Calculated properties

DFT-HSE06 predicts that NH4At [No. 44] (under biaxial strain of -2% in the (001) plane) has a calculated band gap of 3.92 eV.

DFT-PBEsol predicts that Sc2HfSe4 [No. 65] has a calculated band gap of 0.00 eV.

HSE06+D3 gives Li2HfCl6 [R-3] (-3% uniaxial strain along [11-20], other dimensions held) a calculated band gap of 5.53 eV.

DFT (LDA) gives tin(IV) fluoride [No. 217] a calculated band gap of 1.22 eV.

TASK gives In7NP6 [No. 119] a calculated band gap of 1.14 eV.

SCAN gives Mg2CdZn2S5 [No. 160] a calculated band gap of 2.42 eV.

r²SCAN+SOC predicts that MgZnGe2As4 [No. 82] has a calculated band gap of 0.71 eV.

DFT-HSE06 gives CdZn3Se3Te [No. 156] (ε_[11-20] = +1.5%, uniaxial) a calculated band gap of 0.69 eV.